DFT results

We ran r2SCAN+rVV10 on Ba$_{6}$S$_{2}$Se$_{3}$Te (C2/m) and found that its m*$_{h}$,b is 0.40 mₑ, its m$_{h}$* (∥ c) is 0.71 mₑ and its hole effective mass perpendicular to the bc plane is 5.9 mₑ.
When ClI$_{2}$PbTl (Cmcm) is calculated with r2SCAN+rVV10, the m$_{h}$* (∥ a) is 0.66 mₑ, the m*$_{h}$,b is 0.67 mₑ and the m$_{h}$* (∥ c) is 1.0 mₑ.